DFT results

GdMnGe2O7 in Cmme was studied in r2SCAN+U shifted to the HSE06 gap, where its photon energy at which the direct absorption coefficient reaches 1 μm⁻¹ equals 3.81 eV, its calculated absorption onset energy minus bandgap equals 0.21 eV, its photon energy at which the direct absorption coefficient reaches 10 μm⁻¹ equals 4.89 eV, its direct absorption coefficient at 589 nm equals 0.00 per μm and its photovoltaic efficiency limit of a 0.5 μm film from direct optical transitions equals 0.2 %.

Within r2SCAN+rVV10 shifted to the HSE06 gap, Zr(NH3)F4 in P-1 is found to have a photon energy at which the direct absorption coefficient reaches 1 μm⁻¹ of 7.19 eV, a calculated absorption onset energy minus bandgap of 0.38 eV, a photon energy at which the direct absorption coefficient reaches 10 μm⁻¹ of 8.30 eV, a direct absorption coefficient at 589 nm of 0.00 per μm and a photovoltaic efficiency limit of a 0.5 μm film from direct optical transitions of 0.0 %.

Within r2SCAN+rVV10 shifted to the HSE06 gap, MgAl2Se4 in I-42m, No. 121 is found to have a photon energy at which the direct absorption coefficient reaches 1 μm⁻¹ of 3.27 eV, a calculated absorption onset energy minus bandgap of 0.15 eV, a photon energy at which the direct absorption coefficient reaches 10 μm⁻¹ of 4.57 eV, a direct absorption coefficient at 589 nm of 0.00 per μm and a photovoltaic efficiency limit of a 0.5 μm film from direct optical transitions of 2.2 %.

Within r2SCAN+rVV10 shifted to the HSE06 gap, NaI·2H2O in P-1, No. 2 is found to have a photon energy at which the direct absorption coefficient reaches 1 μm⁻¹ of 5.02 eV, a calculated absorption onset energy minus bandgap of 0.08 eV, a photon energy at which the direct absorption coefficient reaches 10 μm⁻¹ of 5.77 eV, a direct absorption coefficient at 589 nm of 0.00 per μm and a photovoltaic efficiency limit of a 0.5 μm film from direct optical transitions of 0.0 %.

CsKPbO3 in C2/c, No. 15 was studied in r2SCAN shifted to the HSE06 gap, where its photon energy at which the direct absorption coefficient reaches 1 μm⁻¹ equals 2.97 eV, its calculated absorption onset energy minus bandgap equals 0.11 eV, its photon energy at which the direct absorption coefficient reaches 10 μm⁻¹ equals 3.61 eV, its direct absorption coefficient at 589 nm equals 0.00 per μm and its photovoltaic efficiency limit of a 0.5 μm film from direct optical transitions equals 4.8 %.

C11H20N2O2 in Pc, No. 7 was studied in r2SCAN+rVV10 shifted to the HSE06 gap, where its photon energy at which the direct absorption coefficient reaches 1 μm⁻¹ equals 6.03 eV, its calculated absorption onset energy minus bandgap equals 0.01 eV, its photon energy at which the direct absorption coefficient reaches 10 μm⁻¹ equals 6.21 eV, its direct absorption coefficient at 589 nm equals 0.00 per μm and its photovoltaic efficiency limit of a 0.5 μm film from direct optical transitions equals 0.0 %.

BaBi(BF4)F6 in Pnma, No. 62 was studied in r2SCAN shifted to the HSE06 gap, where its photon energy at which the direct absorption coefficient reaches 1 μm⁻¹ equals 5.15 eV, its calculated absorption onset energy minus bandgap equals 0.24 eV, its photon energy at which the direct absorption coefficient reaches 10 μm⁻¹ equals 5.87 eV, its direct absorption coefficient at 589 nm equals 0.00 per μm and its photovoltaic efficiency limit of a 0.5 μm film from direct optical transitions equals 0.0 %.

CsPdPS4 in I4/mcm was studied in r2SCAN+rVV10 shifted to the HSE06 gap, where its photon energy at which the direct absorption coefficient reaches 1 μm⁻¹ equals 3.22 eV, its calculated absorption onset energy minus bandgap equals 0.52 eV, its photon energy at which the direct absorption coefficient reaches 10 μm⁻¹ equals 3.38 eV, its direct absorption coefficient at 589 nm equals 0.00 per μm and its photovoltaic efficiency limit of a 0.5 μm film from direct optical transitions equals 2.9 %.

C9H19AlN2 in Pmmn was studied in r2SCAN+rVV10 shifted to the HSE06 gap, where its photon energy at which the direct absorption coefficient reaches 1 μm⁻¹ equals 3.28 eV, its calculated absorption onset energy minus bandgap equals 0.03 eV, its photon energy at which the direct absorption coefficient reaches 10 μm⁻¹ equals 3.32 eV, its direct absorption coefficient at 589 nm equals 0.00 per μm and its photovoltaic efficiency limit of a 0.5 μm film from direct optical transitions equals 2.4 %.

Within r2SCAN+rVV10 shifted to the HSE06 gap, C16H23N3O5 in P1, No. 1 is found to have a photon energy at which the direct absorption coefficient reaches 1 μm⁻¹ of 3.84 eV, a calculated absorption onset energy minus bandgap of 0.19 eV, a photon energy at which the direct absorption coefficient reaches 10 μm⁻¹ of 3.84 eV, a direct absorption coefficient at 589 nm of 0.00 per μm and a photovoltaic efficiency limit of a 0.5 μm film from direct optical transitions of 0.2 %.

Within r2SCAN+rVV10 shifted to the HSE06 gap, C6H16B10 in P-1, No. 2 is found to have a photon energy at which the direct absorption coefficient reaches 1 μm⁻¹ of 5.45 eV, a calculated absorption onset energy minus bandgap of 0.08 eV, a photon energy at which the direct absorption coefficient reaches 10 μm⁻¹ of 5.55 eV, a direct absorption coefficient at 589 nm of 0.00 per μm and a photovoltaic efficiency limit of a 0.5 μm film from direct optical transitions of 0.0 %.

BSe in Fmm2 was studied in r2SCAN+rVV10 shifted to the HSE06 gap, where its photon energy at which the direct absorption coefficient reaches 1 μm⁻¹ equals 4.00 eV, its calculated absorption onset energy minus bandgap equals 1.29 eV, its photon energy at which the direct absorption coefficient reaches 10 μm⁻¹ equals 4.31 eV, its direct absorption coefficient at 589 nm equals 0.00 per μm and its photovoltaic efficiency limit of a 0.5 μm film from direct optical transitions equals 0.0 %.

Within r2SCAN+U shifted to the HSE06 gap, CoSbAsO6 in P-31c, No. 163 is found to have a photon energy at which the direct absorption coefficient reaches 1 μm⁻¹ of 4.08 eV, a calculated absorption onset energy minus bandgap of 0.53 eV, a photon energy at which the direct absorption coefficient reaches 10 μm⁻¹ of 5.00 eV, a direct absorption coefficient at 589 nm of 0.00 per μm and a photovoltaic efficiency limit of a 0.5 μm film from direct optical transitions of 0.0 %.

Within r2SCAN+rVV10 shifted to the HSE06 gap, C6H10N2S2 in C2/c, No. 15 is found to have a photon energy at which the direct absorption coefficient reaches 1 μm⁻¹ of 2.85 eV, a calculated absorption onset energy minus bandgap of 0.10 eV, a photon energy at which the direct absorption coefficient reaches 10 μm⁻¹ of 3.40 eV, a direct absorption coefficient at 589 nm of 0.00 per μm and a photovoltaic efficiency limit of a 0.5 μm film from direct optical transitions of 5.3 %.

C12H12HgI2N2 in P-1, No. 2 was studied in r2SCAN+rVV10 shifted to the HSE06 gap, where its photon energy at which the direct absorption coefficient reaches 1 μm⁻¹ equals 3.54 eV, its calculated absorption onset energy minus bandgap equals 0.34 eV, its photon energy at which the direct absorption coefficient reaches 10 μm⁻¹ equals 3.90 eV, its direct absorption coefficient at 589 nm equals 0.00 per μm and its photovoltaic efficiency limit of a 0.5 μm film from direct optical transitions equals 1.3 %.

Ga2SnO4 in Ama2, No. 40 was studied in r2SCAN shifted to the HSE06 gap, where its photon energy at which the direct absorption coefficient reaches 1 μm⁻¹ equals 4.22 eV, its calculated absorption onset energy minus bandgap equals 0.05 eV, its photon energy at which the direct absorption coefficient reaches 10 μm⁻¹ equals 4.35 eV, its direct absorption coefficient at 589 nm equals 0.00 per μm and its photovoltaic efficiency limit of a 0.5 μm film from direct optical transitions equals 0.0 %.

Sr2NpHfO6 in C2/m was studied in r2SCAN shifted to the HSE06 gap, where its photon energy at which the direct absorption coefficient reaches 1 μm⁻¹ equals 4.02 eV, its calculated absorption onset energy minus bandgap equals 0.25 eV, its photon energy at which the direct absorption coefficient reaches 10 μm⁻¹ equals 5.37 eV, its direct absorption coefficient at 589 nm equals 0.00 per μm and its photovoltaic efficiency limit of a 0.5 μm film from direct optical transitions equals 0.1 %.

Within r2SCAN shifted to the HSE06 gap, hexagonal lithium potassium sulfate is found to have a photon energy at which the direct absorption coefficient reaches 1 μm⁻¹ of 8.79 eV, a calculated absorption onset energy minus bandgap of 1.52 eV, a photon energy at which the direct absorption coefficient reaches 10 μm⁻¹ of 9.49 eV, a direct absorption coefficient at 589 nm of 0.00 per μm and a photovoltaic efficiency limit of a 0.5 μm film from direct optical transitions of 0.0 %.

Within r2SCAN+rVV10 shifted to the HSE06 gap, C8H8ClNO6 in P-1 is found to have a photon energy at which the direct absorption coefficient reaches 1 μm⁻¹ of 4.01 eV, a calculated absorption onset energy minus bandgap of 0.46 eV, a photon energy at which the direct absorption coefficient reaches 10 μm⁻¹ of 4.04 eV, a direct absorption coefficient at 589 nm of 0.00 per μm and a photovoltaic efficiency limit of a 0.5 μm film from direct optical transitions of 0.0 %.

Within r2SCAN+rVV10 shifted to the HSE06 gap, KEuBr3 in Cmcm, No. 63 is found to have a photon energy at which the direct absorption coefficient reaches 1 μm⁻¹ of 3.27 eV, a calculated absorption onset energy minus bandgap of 0.05 eV, a photon energy at which the direct absorption coefficient reaches 10 μm⁻¹ of 4.21 eV, a direct absorption coefficient at 589 nm of 0.00 per μm and a photovoltaic efficiency limit of a 0.5 μm film from direct optical transitions of 2.4 %.

Sr2AlO3Cl in P4/nmm was studied in r2SCAN shifted to the HSE06 gap, where its photon energy at which the direct absorption coefficient reaches 1 μm⁻¹ equals 6.39 eV, its calculated absorption onset energy minus bandgap equals 0.99 eV, its photon energy at which the direct absorption coefficient reaches 10 μm⁻¹ equals 6.94 eV, its direct absorption coefficient at 589 nm equals 0.00 per μm and its photovoltaic efficiency limit of a 0.5 μm film from direct optical transitions equals 0.0 %.

Within r2SCAN shifted to the HSE06 gap, Al3Si2O7(OH)3 in P-1 is found to have a photon energy at which the direct absorption coefficient reaches 1 μm⁻¹ of 7.98 eV, a calculated absorption onset energy minus bandgap of 0.31 eV, a photon energy at which the direct absorption coefficient reaches 10 μm⁻¹ of 8.90 eV, a direct absorption coefficient at 589 nm of 0.00 per μm and a photovoltaic efficiency limit of a 0.5 μm film from direct optical transitions of 0.0 %.

KTlZnBr4 in P21/m, No. 11 was studied in r2SCAN+rVV10 shifted to the HSE06 gap, where its photon energy at which the direct absorption coefficient reaches 1 μm⁻¹ equals 4.87 eV, its calculated absorption onset energy minus bandgap equals 0.11 eV, its photon energy at which the direct absorption coefficient reaches 10 μm⁻¹ equals 5.05 eV, its direct absorption coefficient at 589 nm equals 0.00 per μm and its photovoltaic efficiency limit of a 0.5 μm film from direct optical transitions equals 0.0 %.

Ba3MnTi2O9 in P-3m1, No. 164 was studied in r2SCAN+U shifted to the HSE06 gap, where its photon energy at which the direct absorption coefficient reaches 1 μm⁻¹ equals 3.09 eV, its calculated absorption onset energy minus bandgap equals 0.19 eV, its photon energy at which the direct absorption coefficient reaches 10 μm⁻¹ equals 3.23 eV, its direct absorption coefficient at 589 nm equals 0.00 per μm and its photovoltaic efficiency limit of a 0.5 μm film from direct optical transitions equals 3.4 %.

C11H16ClNO3 in P-1, No. 2 was studied in r2SCAN+rVV10 shifted to the HSE06 gap, where its photon energy at which the direct absorption coefficient reaches 1 μm⁻¹ equals 3.05 eV, its calculated absorption onset energy minus bandgap equals 0.04 eV, its photon energy at which the direct absorption coefficient reaches 10 μm⁻¹ equals 3.31 eV, its direct absorption coefficient at 589 nm equals 0.00 per μm and its photovoltaic efficiency limit of a 0.5 μm film from direct optical transitions equals 2.9 %.

Within r2SCAN+rVV10 shifted to the HSE06 gap, RbAgGa2Cl8 in P-3, No. 147 is found to have a photon energy at which the direct absorption coefficient reaches 1 μm⁻¹ of 5.24 eV, a calculated absorption onset energy minus bandgap of 0.63 eV, a photon energy at which the direct absorption coefficient reaches 10 μm⁻¹ of 5.69 eV, a direct absorption coefficient at 589 nm of 0.00 per μm and a photovoltaic efficiency limit of a 0.5 μm film from direct optical transitions of 0.0 %.

CoAsO2Cl in P21/m, No. 11 was studied in r2SCAN+U shifted to the HSE06 gap, where its photon energy at which the direct absorption coefficient reaches 1 μm⁻¹ equals 4.10 eV, its calculated absorption onset energy minus bandgap equals 0.34 eV, its photon energy at which the direct absorption coefficient reaches 10 μm⁻¹ equals 5.06 eV, its direct absorption coefficient at 589 nm equals 0.00 per μm and its photovoltaic efficiency limit of a 0.5 μm film from direct optical transitions equals 0.1 %.

Within r2SCAN+rVV10 shifted to the HSE06 gap, SrGa2Cl8 in P2/c, No. 13 is found to have a photon energy at which the direct absorption coefficient reaches 1 μm⁻¹ of 5.80 eV, a calculated absorption onset energy minus bandgap of 0.10 eV, a photon energy at which the direct absorption coefficient reaches 10 μm⁻¹ of 6.48 eV, a direct absorption coefficient at 589 nm of 0.00 per μm and a photovoltaic efficiency limit of a 0.5 μm film from direct optical transitions of 0.0 %.

Y6FeSi2S14 in P3, No. 143 was studied in r2SCAN shifted to the HSE06 gap, where its photon energy at which the direct absorption coefficient reaches 1 μm⁻¹ equals 3.47 eV, its calculated absorption onset energy minus bandgap equals 0.67 eV, its photon energy at which the direct absorption coefficient reaches 10 μm⁻¹ equals 4.13 eV, its direct absorption coefficient at 589 nm equals 0.00 per μm and its photovoltaic efficiency limit of a 0.5 μm film from direct optical transitions equals 1.7 %.

Rb2AgBiF6 in P21/c, No. 14 was studied in r2SCAN shifted to the HSE06 gap, where its photon energy at which the direct absorption coefficient reaches 1 μm⁻¹ equals 5.10 eV, its calculated absorption onset energy minus bandgap equals 0.68 eV, its photon energy at which the direct absorption coefficient reaches 10 μm⁻¹ equals 5.15 eV, its direct absorption coefficient at 589 nm equals 0.00 per μm and its photovoltaic efficiency limit of a 0.5 μm film from direct optical transitions equals 0.0 %.

K2GaAlSe4 in I-4, No. 82 was studied in r2SCAN+rVV10 shifted to the HSE06 gap, where its photon energy at which the direct absorption coefficient reaches 1 μm⁻¹ equals 3.37 eV, its calculated absorption onset energy minus bandgap equals 0.14 eV, its photon energy at which the direct absorption coefficient reaches 10 μm⁻¹ equals 4.04 eV, its direct absorption coefficient at 589 nm equals 0.00 per μm and its photovoltaic efficiency limit of a 0.5 μm film from direct optical transitions equals 1.9 %.

KBaPaO4 in I4mm, No. 107 was studied in r2SCAN shifted to the HSE06 gap with spin–orbit coupling, where its photon energy at which the direct absorption coefficient reaches 1 μm⁻¹ equals 5.23 eV, its calculated absorption onset energy minus bandgap equals 0.53 eV, its photon energy at which the direct absorption coefficient reaches 10 μm⁻¹ equals 6.11 eV, its direct absorption coefficient at 589 nm equals 0.00 per μm and its photovoltaic efficiency limit of a 0.5 μm film from direct optical transitions equals 0.0 %.